Simulation summary

hexagonal YPdAl [P-62m, No. 189]
functional: DFT (PBE)
DOS within ~0.2 eV of EF: 0.728 states/eV per atom